Simulation summary

DFT (r2SCAN) gives cobalt replacing copper in monoclinic Cu-Al compound CuAl (C2/m) (4i Wyckoff site of Cu, closest atom Al at a distance of 2.49 Å, unit cell with β = 125°) (remark: not checked against measurements) a ΔE_f relative to the most stable Co site (Cu-rich limit set by E_f = 0 for a native defect) of 0.03 eV, a ΔE_f relative to the most stable Co site (Al-rich limit set by E_f = 0 for a native defect) of 0.03 eV and a defect formation energy relative to the lowest-energy Co site, with chemical potentials halfway between their extremes of 0.03 eV.

RPBE gives Co on Ni's site in NiSi2 (Fm-3m) (remark: not checked against measurements; the real crystal may never be dilute in its defects) a ΔE_f relative to the most stable Co site (Ni-rich limit set by E_f = 0 for a native defect) of 0.00 eV, a ΔE_f relative to the most stable Co site (Si-rich limit set by E_f = 0 for a native defect) of 0.00 eV and a defect formation energy relative to the lowest-energy Co site, with chemical potentials halfway between their extremes of 0.00 eV.

DFT (r2SCAN) gives Co on Al's site in NiAl (Pm-3m) (remark: not checked against measurements) a ΔE_f relative to the most stable Co site (Ni-rich limit set by E_f = 0 for a native defect) of 0.01 eV, a ΔE_f relative to the most stable Co site (Al-rich limit set by E_f = 0 for a native defect) of 2.06 eV and a defect formation energy relative to the lowest-energy Co site, with chemical potentials halfway between their extremes of 1.03 eV.

DFT-PBEsol predicts that Co on Si's site in TiSi2 (Fddd) (with a the shortest axis and c the longest) (remark: not checked against measurements; it's magnetic in only some functionals) has a ΔE_f relative to the most stable Co site (Ti-rich limit set by E_f = 0 for a native defect) of 0.00 eV, a ΔE_f relative to the most stable Co site (Si-rich limit set by E_f = 0 for a native defect) of 4.22 eV and a defect formation energy relative to the lowest-energy Co site, with chemical potentials halfway between their extremes of 1.58 eV.

RPBE predicts that cobalt replacing aluminum in tetragonal Ru-Al compound Ru2Al3 (I4/mmm) (Wyckoff position 4e (Al)) (remark: not checked against measurements) has a ΔE_f relative to the most stable Co site (Ru-rich limit set by E_f = 0 for a native defect) of 0.00 eV, a ΔE_f relative to the most stable Co site (Al-rich limit set by E_f = 0 for a native defect) of 2.61 eV and a defect formation energy relative to the lowest-energy Co site, with chemical potentials halfway between their extremes of 0.88 eV.

DFT-PBEsol gives cobalt replacing aluminum in tetragonal Al-Zr compound Al3Zr (I4/mmm) (Al 4e site, D0_23 structure) (remark: not checked against measurements) a ΔE_f relative to the most stable Co site (Al-rich limit set by E_f = 0 for a native defect) of 1.46 eV, a ΔE_f relative to the most stable Co site (Zr-rich limit set by E_f = 0 for a native defect) of 0.43 eV and a defect formation energy relative to the lowest-energy Co site, with chemical potentials halfway between their extremes of 0.43 eV.

RPBE predicts that cobalt replacing aluminum in tetragonal Al-Nb compound Al3Nb (I4/mmm) (2b sublattice of Al, Strukturbericht D0_22) (remark: not checked against measurements) has a ΔE_f relative to the most stable Co site (Al-rich limit set by E_f = 0 for a native defect) of 2.26 eV, a ΔE_f relative to the most stable Co site (Nb-rich limit set by E_f = 0 for a native defect) of 0.17 eV and a defect formation energy relative to the lowest-energy Co site, with chemical potentials halfway between their extremes of 0.35 eV.

RPBE predicts that cobalt replacing silicon in cubic molybdenum silicide (Mo3Si) (Pm-3n) (remark: not checked against measurements; it's magnetic in only some functionals) has a ΔE_f relative to the most stable Co site (Mo-rich limit set by E_f = 0 for a native defect) of 0.00 eV, a ΔE_f relative to the most stable Co site (Si-rich limit set by E_f = 0 for a native defect) of 1.60 eV and a defect formation energy relative to the lowest-energy Co site, with chemical potentials halfway between their extremes of 0.00 eV.

RPBE gives Co on Al's site in Ni2Al3 (P-3m1) (the 1a Al site) (remark: not checked against measurements) a ΔE_f relative to the most stable Co site (Ni-rich limit set by E_f = 0 for a native defect) of 1.77 eV, a ΔE_f relative to the most stable Co site (Al-rich limit set by E_f = 0 for a native defect) of 3.14 eV and a defect formation energy relative to the lowest-energy Co site, with chemical potentials halfway between their extremes of 2.39 eV.

DFT (r2SCAN) gives cobalt replacing aluminum in cubic Ru-Al compound RuAl (Pm-3m) (remark: not checked against measurements; it's magnetic in only some functionals) a ΔE_f relative to the most stable Co site (Ru-rich limit set by E_f = 0 for a native defect) of 0.00 eV, a ΔE_f relative to the most stable Co site (Al-rich limit set by E_f = 0 for a native defect) of 1.35 eV and a defect formation energy relative to the lowest-energy Co site, with chemical potentials halfway between their extremes of 0.40 eV.

DFT-PBEsol gives Co on Al's site in Al3Sc (Pm-3m) (remark: not checked against measurements; it's magnetic in only some functionals) a ΔE_f relative to the most stable Co site (Al-rich limit set by E_f = 0 for a native defect) of 0.61 eV, a ΔE_f relative to the most stable Co site (Sc-rich limit set by E_f = 0 for a native defect) of 0.00 eV and a defect formation energy relative to the lowest-energy Co site, with chemical potentials halfway between their extremes of 0.00 eV.

DFT (r2SCAN) gives cobalt replacing silicon in tetragonal molybdenum silicide (MoSi2) (I4/mmm) (remark: not checked against measurements) a ΔE_f relative to the most stable Co site (Mo-rich limit set by E_f = 0 for a native defect) of 0.00 eV, a ΔE_f relative to the most stable Co site (Si-rich limit set by E_f = 0 for a native defect) of 5.19 eV and a defect formation energy relative to the lowest-energy Co site, with chemical potentials halfway between their extremes of 0.77 eV.

DFT (r2SCAN) predicts that cobalt replacing nickel in orthorhombic nickel silicide (Ni2Si) (Pnma) (Ni 4c site with nearest-neighbor Si at 2.29 Å) (remark: not checked against measurements) has a ΔE_f relative to the most stable Co site (Ni-rich limit set by E_f = 0 for a native defect) of 0.20 eV, a ΔE_f relative to the most stable Co site (Si-rich limit set by E_f = 0 for a native defect) of 0.00 eV and a defect formation energy relative to the lowest-energy Co site, with chemical potentials halfway between their extremes of 0.00 eV.

DFT (r2SCAN) predicts that cobalt replacing aluminum in tetragonal Al-Ti compound Al3Ti (I4/mmm) (Al on 4d in the ideal crystal, tetragonal D0_22 polymorph) (remark: not checked against measurements; it's magnetic in only some functionals) has a ΔE_f relative to the most stable Co site (Al-rich limit set by E_f = 0 for a native defect) of 1.81 eV, a ΔE_f relative to the most stable Co site (Ti-rich limit set by E_f = 0 for a native defect) of 0.00 eV and a defect formation energy relative to the lowest-energy Co site, with chemical potentials halfway between their extremes of 0.48 eV.

RPBE predicts that cobalt replacing nickel in orthorhombic nickel silicide (NiSi) (Pnma) (remark: not checked against measurements) has a ΔE_f relative to the most stable Co site (Ni-rich limit set by E_f = 0 for a native defect) of 0.00 eV, a ΔE_f relative to the most stable Co site (Si-rich limit set by E_f = 0 for a native defect) of 0.00 eV and a defect formation energy relative to the lowest-energy Co site, with chemical potentials halfway between their extremes of 0.00 eV.

DFT-PBEsol predicts that cobalt replacing aluminum in cubic Rh-Al compound RhAl (Pm-3m) (remark: not checked against measurements) has a ΔE_f relative to the most stable Co site (Rh-rich limit set by E_f = 0 for a native defect) of 0.00 eV, a ΔE_f relative to the most stable Co site (Al-rich limit set by E_f = 0 for a native defect) of 2.85 eV and a defect formation energy relative to the lowest-energy Co site, with chemical potentials halfway between their extremes of 1.01 eV.

DFT-PBEsol predicts that Co on Si's site in RhSi (Pnma) (remark: not checked against measurements) has a ΔE_f relative to the most stable Co site (Rh-rich limit set by E_f = 0 for a native defect) of 0.00 eV, a ΔE_f relative to the most stable Co site (Si-rich limit set by E_f = 0 for a native defect) of 4.99 eV and a defect formation energy relative to the lowest-energy Co site, with chemical potentials halfway between their extremes of 1.97 eV.